Calculated properties

formula & symmetry & case & method & remark & result \\
\hline
ordered Mo$_{0.75}$W$_{0.25}$N$_2$ & P$\bar{6}$m2, hexagonal & - & r2SCAN+rVV10+SOC & - & E$_f$ -0.5 eV per atom \\
ordered CuSn$_{0.5}$Ge$_{0.5}$O$_3$ & Pmm2, orthorhombic & - & HSEsol & not the ground state & calculated E$_{gap}$ 2.3 eV \\
intermetallic SrAuAg & P$\bar{1}$, triclinic & - & mBEEF & - & electronic DOS in a window of about ±0.4 eV centered on the Fermi energy 0.343 states/eV per atom \\
CdSe & R3m & - & Stillinger-Weber (force field) & without LO-TO splitting & highest optical phonon frequency at Γ 260 cm^-1 \\
TiZr3SSe7 & P3m1 & - & HSE06+D3(BJ) & - & volume 23 Å^3/atom \\
AlAs$_4$BGa$_2$ & P3m1, trigonal & - & hybrid DFT (HSE06) & doubtful: it includes the strain energy of another functional's geometry & E$_f$ -0.2 eV per atom \\
vanadium molybdenum sulfide (VMo$_2$S$_4$) & C2/m, monoclinic & - & DFT (r2SCAN) & not the ground state & cell length a 12.93 Å; b lattice parameter 3.261 Å; cell length c 5.984 Å; ρ 5.345 g/cc; mean NN distance 2.407 Å; conventional unit-cell parameter β 114.0 deg \\
ordered AlTe$_{0.75}$Se$_{0.25}$At & P1, triclinic & - & r2SCAN+D3(BJ) & - & E$_f$ -0.7 eV per atom \\
barium gallium silicide (Ba$_2$Ga$_3$Si) & P6/mmm, hexagonal & -1% equibiaxial strain in (11$\bar{2}$0) & HISS & - & calculated E$_{gap}$ 0.0 eV \\
Ba$_2$AlTaO$_6$ (barium aluminum tantalate) & Fm$\bar{3}$m, cubic & +1.5% uniaxial deformation along [001] & DFT (PBEsol) & without LO-TO splitting & highest optical phonon frequency at Γ 779 cm^-1 \\
SrPdP & P-6m2 & - & SevenNet-0 (machine-learned potential) & - & isotropic shear modulus μ (Hill approximation) 19.70 GPa; E$_{Hill}$ 54.21 GPa; elastic constant C$_{11}$ 116.1 GPa; elastic constant C$_{12}$ 76.66 GPa; elastic constant C$_{13}$ 47.44 GPa; elastic constant C$_{33}$ 94.89 GPa \\
intermetallic Rh$_5$Co & P4/mmm, tetragonal & - & optB86b-vdW & - & total magnetic moment per atom 0.0 Bohr magnetons per atom \\
Cr3Si & Pm-3n & - & DFT (LDA) & - & lowest q = 0 optical phonon frequency ν$_{opt}$ (minus sign if imaginary) 216.6 cm^-1 \\
MgTe & F-43m & - & DFT (PBEsol) & - & mean κ$_{lat}$ (T = 300 K) 11.17 W m-1 K-1; average lattice thermal conductivity of the isotopically pure crystal at 300 K 11.53 W m-1 K-1 \\
AsSeBr & P21/m & - & PET-MAD-S 1.6+D3(BJ) (machine-learned potential) & - & volume 27 Å^3/atom \\
PtS$_2$SeSn & C2/m, monoclinic & -2.25% equibiaxial strain in (010) & HISS & - & calculated E$_g$^dir 2.368 eV \\